Formula & Symmetry & System & Functional & Vacuum work function [eV] \\
\hline
InSnBi & - & thin (100)-oriented layer, approximately 9 Å thick & HSE06 & 4.0 \\
tetragonal BaIr$_8$P$_4$ (110) surface & I4/m & slab thickness = 7.3 Å & LDA & 5.4 \\
tetragonal Sc$_3$VRu$_4$ (110) surface & P4/mmm & slab thickness = 6.6 Å & r2SCAN+SOC & 4.3 \\
tetragonal ScZrTi$_2$P$_2$ (100) surface & I4mm & slab thickness = 3.7 Å & HSE06 & 3.6 \\
tetragonal La$_2$ScAg (110) surface & P4mm & slab thickness = 20.1 Å & r2SCAN+SOC & 3.0 \\
ScPt2Zn2Ga2 & R-3m & (0001) surface, 6.9 Å film & HSE06 & 4.0 \\
hexagonal MgIr$_2$ (10$\bar{1}$0) surface & P6$_3$/mmc & slab thickness = 4.5 Å & PBEsol & 4.3 \\
Pd3CuZn & Cmcm & (001) surface, 8.1 Å film & r2SCAN+SOC & 4.9 \\
orthorhombic Zn$_2$ZrGe$_2$ (001) surface & Cmcm & slab thickness = 7.6 Å & MS-B86bl & 4.4 \\
CaAuZn3 & - & (100) film, about 8 Å thick, with Ag for the outermost Au & PBEsol & 3.7 \\
BaAgBi & P4/nmm & (100) surface, 12.4 Å film & LDA & 3.0 \\
tetragonal V$_8$Sn (101) surface & I4/mmm & slab thickness = 5.8 Å & r2SCAN+SOC & 3.8 \\